Mg4TiN4 [P-1], interstitial N by r2SCAN with HSE06 band edges (remark: further charges may be stable) -> (3+/2+) defect level above the top of the valence band 0.28 eV, (3+/2+) defect level below the bottom of the conduction band 2.50 eV, (2+/+) defect level above the top of the valence band 0.91 eV, (2+/+) defect level below the bottom of the conduction band 1.88 eV, (+/0) defect level above the top of the valence band 1.12 eV, (+/0) defect level below the bottom of the conduction band 1.67 eV
hexagonal gallium nitride, Ca–Li complex (Ca$_{\mathrm{Ga}}$–Li$_{\mathrm{Ga}}$) by HSE (remark: the host may rearrange around Ca_Ga–Li_Ga(0)) -> (0/2-) defect level above the top of the valence band 1.34 eV, (0/2-) defect level below the bottom of the conduction band 1.86 eV
monoclinic Cu$_{2}$Al$_{2}$TeS$_{3}$ [C2], F on the Te site by r2SCAN with HSE06 band edges -> (+/-) defect level above the top of the valence band 1.77 eV, (+/-) defect level below the bottom of the conduction band 0.61 eV
h-boron nitride [P6$_{3}$/mmc], Mg–vacancy complex (Mg$_{\mathrm{B}}$–V$_{\mathrm{N}}$) by r²SCAN -> (+/0) defect level above the top of the valence band 0.52 eV, (0/-) defect level above the top of the valence band 3.72 eV, (-/2-) defect level above the top of the valence band 4.86 eV
orthorhombic YMgAlSe$_{4}$ [Imma], Zr on the Y site by HSE -> (+/0) defect level above the top of the valence band 1.36 eV, (+/0) defect level below the bottom of the conduction band 0.03 eV
triclinic AuPS$_{4}$ [P$\bar{1}$], Ho on the Au site, site multiplicity 1, Wyckoff letter h, frac. coords 0.5 0.5 0.5 by HSE (remark: 4f levels left out) -> (+/0) defect level above the top of the valence band 0.07 eV, (+/0) defect level below the bottom of the conduction band 1.80 eV, (0/-) defect level above the top of the valence band 1.69 eV, (0/-) defect level below the bottom of the conduction band 0.18 eV, (-/2-) defect level above the top of the valence band 1.84 eV, (-/2-) defect level below the bottom of the conduction band 0.02 eV
trigonal LaSiBO$_{5}$ [P3$_{1}$], Eu on the La site by HSE -> (0/-) defect level above the top of the valence band 3.55 eV, (0/-) defect level below the bottom of the conduction band 3.63 eV
beta-silicon nitride [P6$_{3}$/m], Ge on the Si site by r2SCAN with HSE06 band edges -> (0/2-) defect level above the top of the valence band 4.67 eV, (0/2-) defect level below the bottom of the conduction band 1.10 eV
hexagonal SrCaP$_{2}$ [P$\bar{6}$2m], C on the P site, Wyckoff position 4h (1/3, 2/3, 0.31) by HSE -> (+/0) defect level above the top of the valence band 0.52 eV, (+/0) defect level below the bottom of the conduction band 0.61 eV, (0/-) defect level above the top of the valence band 1.00 eV, (0/-) defect level below the bottom of the conduction band 0.13 eV
wurtzite AlN [P63mc], Li on Al's site next to Li on Al's site by HSE (remark: the host may rearrange around Li_Al–Li_Al(0); Li_Al–Li_Al can rearrange into a lower defect) -> (0/-) defect level above the top of the valence band 1.66 eV, (0/-) defect level below the bottom of the conduction band 3.94 eV
tetragonal Ba$_{13}$Sn$_{8}$Si$_{6}$As$_{22}$ [I$\bar{4}$2m], K on the Ba site, Wyckoff site 2a, x = 0, y = 0, z = 0 by r2SCAN+rVV10 with HSE06 band edges -> (0/-) defect level above the top of the valence band 0.03 eV, (0/-) defect level below the bottom of the conduction band 1.15 eV
tetragonal SrCuTeF [P4/nmm], Te monovacancy by DD-RSH-CAM (remark: further charges may be stable) -> (2+/0) defect level above the top of the valence band 0.92 eV, (2+/0) defect level below the bottom of the conduction band 2.32 eV, (0/-) defect level above the top of the valence band 2.35 eV, (0/-) defect level below the bottom of the conduction band 0.89 eV, (-/2-) defect level above the top of the valence band 2.64 eV, (-/2-) defect level below the bottom of the conduction band 0.60 eV